First-principles data

ordered NbAs0.5P0.5 (space group Imm2) | PET-OMat-S (machine-learned potential) (remark: without LO-TO splitting) | highest zone-center phonon: 358 cm⁻¹